At the PBE+D3 level, an atomically thin sheet of indium monoselenide (bilayer, parallel stacking, Se over In) shows an electron affinity of 4.56 eV.
At the DFT-LDA level, a sheet of ZrS2 (two layers, turned 180°, S over S) shows an electron affinity of 5.75 eV.
According to rev-vdW-DF2, a sheet of WS2 (two layers, parallel, S over W) (remark: doubtful) has an electron affinity of 4.04 eV.
According to SCAN, an atomically thin sheet of lead iodide (2L, parallel orientation, I eclipsing I) has an electron affinity of 3.83 eV.
According to r²SCAN+D3(BJ), an atomically thin sheet of BiSbSe2Te (bilayer, parallel stacking, Se over Bi) (remark: doubtful) has an electron affinity of 4.66 eV.
At the HSE06@PBE level, an atomically thin sheet of Sb2Se2Te (bilayer, parallel stacking, Se over Te) (remark: doubtful) shows an electron affinity of 3.94 eV.
At the PBE0@PBE level, a sheet of InGaSeTe (two layers, turned 180°, Se over Te) (remark: doubtful) shows an electron affinity of 3.94 eV.
According to PBE+D3(BJ), a sheet of Sc2SeTe2 (two layers, parallel, Te over Te) (remark: doubtful) has an electron affinity of 4.90 eV.
According to PBE+D3(BJ), an atomically thin sheet of ScBiSe2Te (double layer, no relative rotation, tellurium above deeper-lying selenium) (remark: doubtful) has an electron affinity of 3.88 eV.
According to rSCAN, a sheet of Cd2AsI (remark: doubtful) has an electron affinity of 3.81 eV.
According to PBE+D4, an atomically thin sheet of bismuth selenide (bilayer, one layer rotated by 180°, Se directly above Bi) has an electron affinity of 5.05 eV.
At the DFT-LDA level, an atomically thin sheet of molybdenum ditelluride (2L, parallel orientation, Te eclipsing Te) shows an electron affinity of 4.04 eV.